DFT results

formula; symmetry; case; method; remark; result
Ru; P63/mmc; free-standing 1.71 nm thick (0001) film, 8 atomic layers; RPBE on rescaled r2SCAN geometries; not checked against measurements; "energy per atom relative to the bulk crystal at 0 K 0.244 eV atom⁻¹; surface excess energy based on nominal area at 0 K 2.41 J m-2"
AlNi; No. 221; free-standing (110) nanofilm (thickness 1.42 nm), 7 ML thick; RPBE on rescaled r2SCAN geometries; not checked against measurements; "energy per atom relative to the bulk crystal at 0 K 0.155 eV atom⁻¹; surface excess energy based on nominal area at 0 K 1.44 J m-2"
Au; No. 225; free-standing (100) nanofilm (thickness 0.41 nm), 2 ML thick; DFT (r2SCAN); not checked against measurements; "energy per atom relative to the bulk crystal at 0 K 0.582 eV atom⁻¹; surface excess energy based on nominal area at 0 K 1.10 J m-2"
Ag; Fm-3m; free-standing 0.44 nm thick (110) film, 3 atomic layers; DFT (r2SCAN); not checked against measurements; "energy per atom relative to the bulk crystal at 0 K 0.537 eV atom⁻¹; surface excess energy based on nominal area at 0 K 1.08 J m-2"
NbAs; I41md; free-standing 1.21 nm thick (100) film, 7 atomic layers; PBEsol on rescaled r2SCAN geometries; not checked against measurements; "energy per atom relative to the bulk crystal at 0 K 0.455 eV atom⁻¹; surface excess energy based on nominal area at 0 K 2.54 J m-2"
AlTi; No. 123; free-standing (001) nanofilm (thickness 1.83 nm), slab of 9 atomic layers with two Al-terminated surfaces, Miller indices based on the 4-atom cell; RPBE on rescaled r2SCAN geometries; not checked against measurements; "formation energy per atom relative to the bulk compound at 0 K (chemical potential of excess atoms taken from aluminum metal) 0.131 eV atom⁻¹; E_excess/A_nominal at 0 K (surplus atoms vs. metallic Al) 1.17 J m-2"
RuSi; No. 221; free-standing (110) nanofilm (thickness 1.24 nm), 6 ML thick; PBEsol on rescaled r2SCAN geometries; not checked against measurements; "energy per atom relative to the bulk crystal at 0 K 0.238 eV atom⁻¹; surface excess energy based on nominal area at 0 K 1.91 J m-2"
Mo3Si; No. 223; free-standing (110) nanofilm (thickness 0.43 nm), 5-layer slab, Si-terminated on both sides; RPBE on rescaled r2SCAN geometries; not checked against measurements; "energy per atom relative to the bulk crystal at 0 K (excess atoms referenced to diamond-structure Si) 0.590 eV atom⁻¹; excess energy per unit nominal surface area at 0 K with diamond-structure silicon as the reference for surplus atoms 1.38 J m-2"
TiSi; No. 62; free-standing [001] nanowire (d = 0.55 nm), 8 atoms/cell, cell formula Ti4Si4; PBEsol on rescaled r2SCAN geometries; "not checked against measurements; the density wasn't fully converged"; "energy per atom relative to the bulk crystal at 0 K 1.457 eV atom⁻¹; surface excess energy based on nominal area at 0 K 2.19 J m-2"
ZrN; No. 225; free-standing [100] nanowire (d = 0.78 nm), 18 atoms/cell, cell formula Zr9N9; PBEsol on rescaled r2SCAN geometries; not checked against measurements; "energy per atom relative to the bulk crystal at 0 K 0.779 eV atom⁻¹; surface excess energy based on nominal area at 0 K 2.04 J m-2"
AlRu; No. 221; free-standing [111] nanowire (d = 1.33 nm), 54 atoms/cell, cell formula Al27Ru27; DFT (r2SCAN); "not checked against measurements; magnetic here, unlike the bulk, perhaps spuriously"; "energy per atom relative to the bulk crystal at 0 K 0.659 eV atom⁻¹; surface excess energy based on nominal area at 0 K 2.64 J m-2"
Nb; Im-3m; free-standing 0.57 nm diameter [111] nanowire, 4 atoms per repeat; DFT (r2SCAN); "not checked against measurements; magnetic here, unlike the bulk, perhaps spuriously"; "energy per atom relative to the bulk crystal at 0 K 2.084 eV atom⁻¹; surface excess energy based on nominal area at 0 K 2.60 J m-2"
TiAl3; No. 139; free-standing (101) nanofilm (thickness 0.79 nm), D022 structure, 9 atomic layers, both faces Al-terminated and cut 0.87 Å above the next Al layer; DFT (r2SCAN); not checked against measurements; "formation energy per atom relative to the bulk compound at 0 K (chemical potential of excess atoms taken from aluminum metal) 0.413 eV atom⁻¹; E_excess/A_nominal at 0 K (surplus atoms vs. metallic Al) 1.66 J m-2"
RhSi; No. 198; free-standing [111] nanowire (d = 0.64 nm), 20 atoms/cell, cell formula Rh10Si10; PBEsol on rescaled r2SCAN geometries; not checked against measurements; "energy per atom relative to the bulk crystal at 0 K 1.222 eV atom⁻¹; surface excess energy based on nominal area at 0 K 2.43 J m-2"
Mo; Im-3m; free-standing 0.47 nm thick (100) film, 3 atomic layers; RPBE on rescaled r2SCAN geometries; not checked against measurements; "energy per atom relative to the bulk crystal at 0 K 1.345 eV atom⁻¹; surface excess energy based on nominal area at 0 K 3.21 J m-2"
AlRh; No. 221; free-standing [110] nanowire (d = 0.8 nm), 16 atoms/cell, cell formula Al8Rh8; PBEsol on rescaled r2SCAN geometries; not checked against measurements; "energy per atom relative to the bulk crystal at 0 K 1.105 eV atom⁻¹; surface excess energy based on nominal area at 0 K 2.69 J m-2"
PtSi; No. 62; free-standing (001) nanofilm (thickness 1.19 nm), atomic layers: 16, termination: Si on Pt (both surfaces), as-cut outer layer spacing: 0.66 Å; PBEsol on rescaled r2SCAN geometries; not checked against measurements; "energy per atom relative to the bulk crystal at 0 K 0.270 eV atom⁻¹; surface excess energy based on nominal area at 0 K 1.72 J m-2"
WC; No. 187; free-standing (0001) nanofilm (thickness 0.99 nm), 7-layer slab, W-terminated on both sides; RPBE on rescaled r2SCAN geometries; not checked against measurements; "formation energy per atom relative to the bulk compound at 0 K (chemical potential of excess atoms taken from tungsten metal) 0.419 eV atom⁻¹; E_excess/A_nominal at 0 K (surplus atoms vs. metallic W) 3.15 J m-2"
Ir; No. 225; free-standing (100) nanofilm (thickness 0.39 nm), 2 ML thick; DFT (r2SCAN); "not checked against measurements; the relaxation wasn't fully converged; magnetic here, unlike the bulk, perhaps spuriously"; "energy per atom relative to the bulk crystal at 0 K 1.429 eV atom⁻¹; surface excess energy based on nominal area at 0 K 3.08 J m-2"
MoSi2; No. 139; free-standing [100] nanowire (d = 0.56 nm), 6 atoms/cell, cell formula Mo2Si4; PBEsol on rescaled r2SCAN geometries; "not checked against measurements; partly reconstructed from the ideal cut"; "energy per atom relative to the bulk crystal at 0 K 1.601 eV atom⁻¹; surface excess energy based on nominal area at 0 K 2.72 J m-2"
IrSi; No. 62; free-standing [010] nanowire (d = 0.47 nm), 4 atoms/cell, cell formula Ir2Si2; PBEsol on rescaled r2SCAN geometries; not checked against measurements; "energy per atom relative to the bulk crystal at 0 K 1.824 eV atom⁻¹; surface excess energy based on nominal area at 0 K 2.44 J m-2"
NiSi; Pnma; free-standing 0.56 nm thick (001) film, 8 atomic layers, both faces Si-terminated and cut 0.59 Å above the next Ni layer; RPBE on rescaled r2SCAN geometries; not checked against measurements; "energy per atom relative to the bulk crystal at 0 K 0.450 eV atom⁻¹; surface excess energy based on nominal area at 0 K 1.64 J m-2"
Mo2N; No. 141; free-standing (100) nanofilm (thickness 0.43 nm), 2 ML thick; RPBE on rescaled r2SCAN geometries; not checked against measurements; "energy per atom relative to the bulk crystal at 0 K 0.575 eV atom⁻¹; surface excess energy based on nominal area at 0 K 1.62 J m-2"
CuAl2; I4/mcm; free-standing 3.11 nm thick (110) film, 29 atomic layers, both faces Al-terminated and cut 1.35 Å above the next Al layer; DFT (r2SCAN); not checked against measurements; "formation energy per atom relative to the bulk compound at 0 K (chemical potential of excess atoms taken from aluminum metal) 0.065 eV atom⁻¹; E_excess/A_nominal at 0 K (surplus atoms vs. metallic Al) 1.12 J m-2"